| Compound | Space group | Functional | Result | measured |
|---|---|---|---|---|
| (001) DyGaO<sub>3</sub> surface | Pnma | DFT (r2SCAN) | γ<sub>surf</sub> 1.6 J/m2 | - |
| ScCrTeO6 | P-31c | hybrid DFT (HSE06) | calculated direct band gap 4.24 eV | - |
| MgMo<sub>2</sub>O<sub>7</sub> | P2<sub>1</sub>/c | hybrid DFT (HSE06) | calculated direct band gap 5.31 eV; calculated SOC-corrected band gap 5.31 eV; theoretical density 3.35 g/cm^3; energy relative to the most stable decomposition products 8 meV/atom | - |
| LaBO<sub>3</sub> | Pnma | r²SCAN+rVV10 | theoretical density 5.36 g/cm^3; energy relative to the most stable decomposition products -64 meV/atom; cohesive energy 7.21 eV per atom | LaBO3 (high-temperature monoclinic, P21/m): density 5.12 g/cm³ (X-ray density) |
| (102) Mg<sub>2</sub>HgCdS<sub>4</sub> surface | I-42m | DFT (r2SCAN) | IP 6.4 eV | - |
| Cu<sub>2</sub>InGaTe<sub>2</sub>Se<sub>2</sub> | C2 | the study of doping limits (r²SCAN+rVV10, against HSE06's band edges) | CBM energy minus n-type Fermi-level pinning energy 0.372 eV; p-type pinning level E<sub>pin</sub> − E<sub>VBM</sub> -0.30 eV | - |
| MgHg<sub>3</sub>S<sub>4</sub> | P-43m | DFT (r2SCAN) | heat of formation -0.6 eV per atom | - |
| AgCuVO4 | Pnma | r²SCAN+U | calculated E<sub>g</sub> 1.1 eV | - |